First-principles data

Formula, System, Theory, Remark, Thermochemical threshold energy at 0 K [eV]
reaction IrCl(CO)₂(g) + e⁻ → IrCl(CO)⁻(g) + CO(g), -, PBE0-D3(BJ)//ωB97X-D3(BJ), not checked against measurements, -0.48
the gas-phase ion-pair formation e⁻ + Te(NMe2)2 → Te(NMe2)⁺ + NMe2⁻ + e⁻, -, r²SCAN-D4//ωB97X-D3(BJ), not checked against measurements, 8.52
gas-phase dissociative ionization e⁻ + HfMeCl2 → HfMeCl⁺ + Cl + 2 e⁻, -, r²SCAN-D4//ωB97X-D3(BJ), not checked against measurements, 12.23
ionizing collision of an electron with a free BS molecule yielding B + S⁺ + 2e, -, ωB97M-V//ωB97X-D3(BJ), not checked against measurements, 16.12
gas-phase dissociative electron attachment e⁻ + SnMe(NH2)2 → Sn(NH2)2 + CH3⁻, -, ωB97M-V//ωB97X-D3(BJ), not checked against measurements, 0.80
electron-impact ion-pair formation from gas-phase TiF₃(OH) yielding TiF₃⁺ and OH⁻, -, PBE0-D3(BJ)//ωB97X-D3(BJ), not checked against measurements, 12.24
gas-phase dissociative ionization e⁻ + BCl2(NHMe) → BCl2 + NHMe⁺ (rearranged) + 2 e⁻, -, ωB97M-V//ωB97X-D3(BJ), not checked against measurements, 11.62
gas-phase dissociative electron attachment e⁻ + Hf(OMe)3 → Hf(OMe)2 + OCH3⁻, -, CCSD(T)//ωB97X-D3(BJ), not checked against measurements, 3.27
gas-phase electron-impact dissociative ionization ZrCl₄(NH₃) + e⁻ → NH₃⁺ + ZrCl₄ + 2e⁻, -, PBE0-D3(BJ)//ωB97X-D3(BJ), not checked against measurements, 10.94
gas-phase dissociative ionization e⁻ + Ir(Me-amd) → Ir + Me-amd⁺ (rearranged) + 2 e⁻, "Me-amd: N,N'-dimethylacetamidinato", PBE0-D3(BJ)//ωB97X-D3(BJ), "not checked against measurements; includes a large, rough spin-orbit shift", 11.12
F-atom loss on electron ionization of gaseous WF₅Cl (products: WF₄Cl⁺ + F + 2 e⁻), -, PBE0-D3(BJ)//ωB97X-D3(BJ), not checked against measurements, 13.40
S-atom loss on electron ionization of gaseous SiS₂ (products: SiS⁺ + S + 2 e⁻), -, B2GP-PLYP-D3(BJ)//ωB97X-D3(BJ), not checked against measurements, 13.69